Task: estimate the r2SCAN meta-GGA result for MnZn₂Ge (P4/mmm).
Answer: formation energy per atom -0.04 eV atom⁻¹

Q: What does r2SCAN meta-GGA give for Zr₃NiRhCuAl₃ (P6̄)?
A: The formation energy per atom is -0.71 eV atom⁻¹.

Task: estimate the r2SCAN meta-GGA result for GaRhO4 (P21/c).
Answer: formation energy per atom -1.25 eV atom⁻¹

Task: estimate the r2SCAN+U result for CdZnCo₂F₈ (Cmmm).
Answer: formation energy per atom -2.44 eV atom⁻¹

Q: What does r2SCAN meta-GGA give for Tb₃O₂(SeO₃)₂Cl (Pnma)?
A: The formation energy per atom is -2.60 eV atom⁻¹.

Task: estimate the r2SCAN+rVV10 result for C₁₈H₁₆N₂O₄ (P1̄).
Answer: formation energy per atom -0.20 eV atom⁻¹

Q: What does r2SCAN meta-GGA give for Li2BaPu2O7 (I4/mmm)?
A: The formation energy per atom is -2.86 eV atom⁻¹.

Q: What does r2SCAN meta-GGA give for ScMoO₄Cl (P4/nmm)?
A: The formation energy per atom is -2.63 eV atom⁻¹.

Task: estimate the r2SCAN+rVV10 result for LaCuPI (R3̄m).
Answer: formation energy per atom -1.22 eV atom⁻¹

Q: What does r2SCAN meta-GGA give for Fr₃LiF₄ (C2/m)?
A: The formation energy per atom is -2.85 eV atom⁻¹.

Q: What does r2SCAN meta-GGA give for Nb₂SiC (P6₃/mmc)?
A: The formation energy per atom is -0.61 eV atom⁻¹.

Task: estimate the r2SCAN meta-GGA result for Ba₅Sb₂O₁₀ (Cmc2₁).
Answer: formation energy per atom -2.53 eV atom⁻¹

Task: estimate the r2SCAN meta-GGA result for Sr2MgIn12 (P4/nbm).
Answer: formation energy per atom -0.28 eV atom⁻¹

Task: estimate the r2SCAN meta-GGA result for TlZnF6 (R-3).
Answer: formation energy per atom -1.90 eV atom⁻¹

Task: estimate the r2SCAN+rVV10 result for Fr₂AuBr₇ (I4/mmm).
Answer: formation energy per atom -0.97 eV atom⁻¹

Task: estimate the r2SCAN+rVV10 result for LaAuTe₂ (P4̄2₁m).
Answer: formation energy per atom -1.06 eV atom⁻¹